Q: What does PBE+D3(BJ) give for AlBAs2 [R3m]?
A: The theoretical energy gap is 0.44 eV.

Task: estimate the HSE06@PBE result for the (11-20) face of GaAlN2 [P3m1] (9.5 Å film).
Answer: theoretical energy gap 3.49 eV

Experiment gives bulk TaN (ε, hexagonal, P-62m) a band gap of 0 eV (a metal, no gap).
Q: What does LDA give for the (10-10) face of epsilon-TaN [P-62m] (15.1 Å film)?
A: The theoretical energy gap is 0.00 eV.

Experiment gives bulk PtSb2 (Pa-3) a band gap of 0.11 eV (single crystal, thermal gap, resistivity).
Task: estimate the PBEsol result for the (111) face of pyrite-type PtSb2 (11.2 Å film).
Answer: theoretical energy gap 0.00 eV